Simulation summary

Ca$_3$Al$_2$Sb$_4$ in I$\bar{4}$2d; DFT-HSE06; computed direct band gap: 0.71 eV; ρ$_{calc}$: 4.25 g/cm^3; ΔE vs. competing phases: 167 meV per atom
PbTi3O7 in P21/m; DFT-HSE06; optical dielectric constant: 5.35; lowest optical phonon frequency at Γ: 50 1/cm; maximum zone-center phonon frequency with LO-TO splitting: 931 1/cm
Rh6VO4(PO4)5 in C2; DFT-r2SCAN; net magnetization: 0.00 μB/atom
ZnSb2 in I4122; r2SCAN+rVV10; B$_0$: 42 GPa
CuZn$_2$Te$_2$I in P3m1; HSEsol; ΔH$_f$: -0.50 eV per atom
orthorhombic IrSi; Meep, on r2SCAN; photomask dense-line image contrast: 98.2 %; mask-induced best-focus difference between two pitches: 6.3 nm
PtGa$_2$O$_5$ in C2/m; DFT-r2SCAN; ρ$_{calc}$: 7.06 g/cm^3; ΔE vs. competing phases: 22 meV per atom; cohesive energy: 4.71 eV per atom
Mg$_2$VO$_3$ in P$\bar{3}$m1, temperature: 300; Boltzmann equation in r2SCAN (remark: without scattering by spins); Tr(κ$_L$)/3 (r2SCAN, T = 300 K): 27.8 W/(m·K); r2SCAN BTE phonon thermal conductivity κ$_{ph}$ in the direction of poorest heat conduction at room temperature: 24.14 W/(m·K); κ$_{ph}$ anisotropy ratio (max/min, 300 K, r2SCAN-BTE): 1.23
YSiS in P4/nmm; DFT-r2SCAN; net magnetization: 0.00 μB/atom
Au3Sn in Pm-3m; DFT-r2SCAN; volume: 19.0 Å³ per atom
BaLa$_2$MnSe$_5$ in I4/mcm; DFT-HSE06; computed band gap E$_g$: 1.71 eV
Mg$_3$NiO$_4$ in Pm$\bar{3}$m, temperature: 300, grain: 20, mass of: Mg, mass: 61.0; Boltzmann equation in r2SCAN+U, with Mg's mass set to 61; mean fractional linewidth ⟨Γ/ω⟩ at room temperature from the phonon BTE (r2SCAN+U, one element assigned a different mass): 1.72 %; relative coherence contribution to the lattice thermal conductivity at room temperature (BTE, r2SCAN+U, mass of one element modified): 1.59 %; four-phonon scattering fraction for heat-carrying phonons at room temperature (BTE, r2SCAN+U, one element's mass changed): 5.8 %; mean free path above which phonons carry half of the heat at room temperature (Boltzmann transport equation, r²SCAN+U, altered mass for one element): 228.1 nm